The neutral V(Fe) defect (site 1 of 6) in MnFe14Zn (#65) (calculated in a cell of 32 atoms) was studied in r²SCAN, where its mean outward shift of the defect site's first shell of neighbours equals -0.138 Å and its largest shift of a host atom equals 0.199 Å. Within r²SCAN, the neutral Ga(As) defect in In3GaP3As (#38) (calculated in a cell of 32 atoms) is found to have a mean outward shift of the defect site's first shell of neighbours of 0.007 Å and a largest shift of a host atom of 0.138 Å. Within r²SCAN, a neutral Ni vacancy (site 1 of 2) in Ni2AgCuAl6 (P3m1) (40-atom cell) is found to have a mean outward shift of the defect site's first shell of neighbours of -0.003 Å and a largest shift of a host atom of 0.200 Å. Within GGA-PBEsol, the neutral Mn(In) defect in MnRh2In (#123) (biaxial ε∥ = -1% on (001), 32 atoms/cell) is found to have a mean outward shift of the defect site's first shell of neighbours of -0.030 Å and a largest shift of a host atom of 0.043 Å. Within r²SCAN, the neutral Cd(In) defect (site 2 of 2) in CdIn2SnO6 (#146) (calculated in a cell of 30 atoms) is found to have a mean outward shift of the defect site's first shell of neighbours of 0.080 Å and a largest shift of a host atom of 0.089 Å. Within r²SCAN, the neutral V(Sc) defect (next to 4 Hf, 4 Mg and 4 Sc) in Mg3Sc4Hf (#123) (calculated in a cell of 32 atoms) is found to have a mean outward shift of the defect site's first shell of neighbours of -0.013 Å and a largest shift of a host atom of 0.095 Å. Within r²SCAN, the neutral V(Li) defect in tavorite LiFeSO4F (calculated in a cell of 32 atoms) is found to have a mean outward shift of the defect site's first shell of neighbours of 0.129 Å and a largest shift of a host atom of 0.193 Å. A neutral O vacancy (next to 1 H) in Li3HTeO4 (P21/m) (36-atom cell) was studied in r²SCAN+D3(BJ), where its mean outward shift of the defect site's first shell of neighbours equals -1.031 Å and its largest shift of a host atom equals 1.031 Å. Within r²SCAN+D3(BJ), a neutral Hf-on-Zr antisite (site 2 of 2) in HfZr2TiS8 (Cm) (24-atom cell) is found to have a mean outward shift of the defect site's first shell of neighbours of -0.018 Å and a largest shift of a host atom of 0.020 Å. Within r²SCAN, the neutral V(Y) defect in Mg3Y3AgCuZn (#174) (calculated in a cell of 27 atoms) is found to have a mean outward shift of the defect site's first shell of neighbours of -0.043 Å and a largest shift of a host atom of 0.275 Å. Within r²SCAN, the neutral V(Cu) defect in Hf2CuAs4 (#115) (calculated in a cell of 28 atoms) is found to have a mean outward shift of the defect site's first shell of neighbours of -0.068 Å and a largest shift of a host atom of 0.078 Å. The neutral V(P) defect (site 5 of 5) in In2Ga6P7As (#8) (calculated in a cell of 32 atoms) was studied in r²SCAN, where its mean outward shift of the defect site's first shell of neighbours equals -0.095 Å and its largest shift of a host atom equals 0.759 Å.